Computed values

HfO2:Y,Ce (P21/c monoclinic), Y on 6.25% and Ce on 3.12% of cation sites, compensating vacancies on 1.56% of O sites, zero external stress, random alloy modelled by one Hf29Y2CeO63 SQS / LDA / shortest edge of the pseudocubic cell 5.081 Å / middle edge of the pseudocubic cell 5.158 Å / longest edge of the pseudocubic cell 5.235 Å
O-deficient monoclinic HfO2 (P21/c) with 1.56% of O sites vacant and uncompensated, pseudomorphic to the polar phase's (111) plane biaxially strained by -2%, adopting its own minimum-energy orientation, Hf32O63 cell / r2SCAN (remark: not checked against measurements; the monoclinic phase is strongly distorted) / shortest edge of the pseudocubic cell 5.025 Å / middle edge of the pseudocubic cell 5.157 Å / longest edge of the pseudocubic cell 5.350 Å
tetragonal P42/nmc HfO2 with Dy substituting 12.5% of the cation sites and charge-compensating vacancies on 3.12% of the O sites, zero external stress, random alloy modelled by one Hf28Dy4O62 SQS / r2SCAN+rVV10 (remark: not checked against measurements; the tetragonal cell is distorted, and is tetragonal only on average) / shortest edge of the pseudocubic cell 5.106 Å / middle edge of the pseudocubic cell 5.109 Å / longest edge of the pseudocubic cell 5.129 Å
antipolar Pbca-ZrO2 with 6.25% of the host cations replaced by cerium, in-plane lattice fixed to the polar phase's (001) plane at +1% biaxial strain, most stable orientation of this phase, one Zr30Ce2O64 special quasirandom structure / PBEsol (remark: not checked against measurements) / shortest edge of the pseudocubic cell 5.011 Å / middle edge of the pseudocubic cell 5.128 Å / longest edge of the pseudocubic cell 5.326 Å
tetragonal Hf0.5Zr0.5O2 in P42/nmc with Al at 12.5% and Si at 6.25% of the cation sites and O vacancies at 3.12% of the O sites for charge neutrality, zero external stress, random alloy modelled by one Hf13Zr13Al4Si2O62 SQS / LDA (remark: not checked against measurements; the tetragonal cell is distorted, and is tetragonal only on average) / shortest edge of the pseudocubic cell 4.963 Å / middle edge of the pseudocubic cell 4.996 Å / longest edge of the pseudocubic cell 5.123 Å
HfO2 (Pbcn, SG 60) with silicon at 6.25% of cation sites, in-plane lattice fixed to the polar phase's (111) plane at +2% biaxial strain, most stable orientation of this phase, one Hf30Si2O64 special quasirandom structure / r2SCAN (remark: not checked against measurements) / shortest edge of the pseudocubic cell 4.952 Å / middle edge of the pseudocubic cell 5.148 Å / longest edge of the pseudocubic cell 5.567 Å
monoclinic (P21/c) HfO2 with Ti on 12.5% of the cation sites, clamped to the polar phase's (111) plane at 0% biaxial strain, in its own lowest orientation, one quasi-random Hf28Ti4O64 cell / PBEsol (remark: not checked against measurements) / shortest edge of the pseudocubic cell 5.016 Å / middle edge of the pseudocubic cell 5.121 Å / longest edge of the pseudocubic cell 5.366 Å
La-doped monoclinic Hf0.5Zr0.5O2 (P21/c) with La on 6.25% of cation sites and charge-compensating vacancies on 1.56% of O sites, in-plane lattice fixed to the polar phase's (001) plane at +1% biaxial strain, most stable orientation of this phase, one Hf15Zr15La2O63 special quasirandom structure / LDA (remark: not checked against measurements) / shortest edge of the pseudocubic cell 5.072 Å / middle edge of the pseudocubic cell 5.196 Å / longest edge of the pseudocubic cell 5.277 Å
antipolar Pbca phase of HfO2 with Mg substituted on 3.12% of the cation sites and 1.56% of the O sites vacant for charge compensation, in-plane lattice fixed to the polar phase's (111) plane at +1% biaxial strain, most stable orientation of this phase, one Hf31MgO63 special quasirandom structure / LDA (remark: not checked against measurements) / shortest edge of the pseudocubic cell 4.981 Å / middle edge of the pseudocubic cell 5.026 Å / longest edge of the pseudocubic cell 5.201 Å
HfO2:La,Ge (P21/c monoclinic), La on 12.5% and Ge on 6.25% of cation sites, compensating vacancies on 3.12% of O sites, zero external stress, random alloy modelled by one Hf26La4Ge2O62 SQS / HSE06 (remark: not checked against measurements; the monoclinic phase is strongly distorted) / shortest edge of the pseudocubic cell 5.174 Å / middle edge of the pseudocubic cell 5.174 Å / longest edge of the pseudocubic cell 5.383 Å
antipolar orthorhombic (Pbca) ZrO2 with V on 12.5% of the cation sites and compensating vacancies on 3.12% of the cation sites, stress-free, one quasi-random Zr27V4O64 cell / PBEsol (remark: not checked against measurements) / shortest edge of the pseudocubic cell 4.972 Å / middle edge of the pseudocubic cell 5.063 Å / longest edge of the pseudocubic cell 5.220 Å
monoclinic (P21/c) Hf0.5Zr0.5O2 with Al on 12.5% of the cation sites, Ce on 6.25% of the cation sites and compensating vacancies on 3.12% of the O sites, stress-free, one quasi-random Hf13Zr13Al4Ce2O62 cell / LDA (remark: not checked against measurements) / shortest edge of the pseudocubic cell 5.053 Å / middle edge of the pseudocubic cell 5.105 Å / longest edge of the pseudocubic cell 5.238 Å
antipolar Pbca phase of ZrO2 with Sr substituted on 3.12% of the cation sites and 1.56% of the O sites vacant for charge compensation, in-plane lattice fixed to the polar phase's (111) plane at +2% biaxial strain, most stable orientation of this phase, one Zr31SrO63 special quasirandom structure / r2SCAN+rVV10 (remark: not checked against measurements) / shortest edge of the pseudocubic cell 5.101 Å / middle edge of the pseudocubic cell 5.147 Å / longest edge of the pseudocubic cell 5.320 Å
ZrO2:Al,W (6.25 and 3.12 cat%, respectively) in the monoclinic P21/c phase, zero external stress, random alloy modelled by one Zr29Al2WO64 SQS / PBEsol (remark: not checked against measurements) / shortest edge of the pseudocubic cell 5.103 Å / middle edge of the pseudocubic cell 5.158 Å / longest edge of the pseudocubic cell 5.305 Å
Te-doped tetragonal Hf0.5Zr0.5O2 (P42/nmc) with 6.25% of the cation sites substituted, zero external stress, random alloy modelled by one Hf15Zr15Te2O64 SQS / r2SCAN+rVV10 (remark: not checked against measurements) / shortest edge of the pseudocubic cell 5.091 Å / middle edge of the pseudocubic cell 5.093 Å / longest edge of the pseudocubic cell 5.222 Å
tetragonal (P42/nmc) ZrO2 supercell with 6.25 La atoms per 100 cation sites and 1.56 compensating vacancies per 100 O sites, with the dopants filling consecutive cation planes stacked along [001] of the polar phase, fully relaxed Zr30La2O63 supercell / r2SCAN (remark: not checked against measurements) / shortest edge of the pseudocubic cell 5.130 Å / middle edge of the pseudocubic cell 5.133 Å / longest edge of the pseudocubic cell 5.233 Å